Calculated properties

La3YO6 [Cm] / DFT-HSE06 / energy of mixing from La2O3 and Y2O3 in the P-3m1 structure: 20.06 meV/atom